Calculated properties

## BaCrSO (space group P2₁/m)
HSE06 results
magnetic moment: 0.0 μ_B/atom

## K3Ag3AsP (space group R3m)
PBEsol results
formation enthalpy: -0.3 eV/atom

## GeSi₆C (space group P4̄2m), in the SnSi₆C lattice
LDA results
density of states N(E) averaged over approximately EF ± 0.2 eV: 0.070 states/eV per atom

## WTiSe3Te (space group P3m1), -4.5% biaxial strain in the (0001) plane, other dimensions held
r²SCAN+D3(BJ) results
calculated energy gap: 0.0 eV